Task: estimate the HSE06 on r2SCAN geometries result for an H atom (neighbours In at 1.83 Å (which has 5 O), Zn at 2.01 Å (4 O); nearest O at 2.55 and 2.61 Å) at interstitial H (charge -1; as H on metal; nearest metals In at 1.8 Å, Zn at 2.0 Å, Zn at 2.4 Å, Zn at 2.5 Å and In at 3.2 Å) in a-InGaZnO₄ at a low density of 5.24 g/cm³ (remark: such values missed their lab check, which had only other elements; a learned potential made the glass; usually not the lowest form at this charge).
Answer: quadrupole coupling C_Q of ²H 0.038 MHz and field-gradient asymmetry η 0.53